DFT results

crystal, space group, theory, remark, maximum zone-center phonon frequency (no LO-TO splitting) [1/cm]
Sc3CuO, "Cmcm, No. 63", GGA-PBEsol, without LO-TO splitting, 388